Calculated properties

formula, space group, system, functional, result, measured
MoN, I4/mmm, "(110) surface, 8.0 Å film", PBE, work function 3.72 eV, MoN (phase not stated): work function = 5.33 eV (capacitor top electrode material)
zinc blende CdSe, F4̄3m, -, r²SCAN+D4, theoretical E_gap 0.95 eV, "band gap = 1.7 eV (zincblende, 300 K)"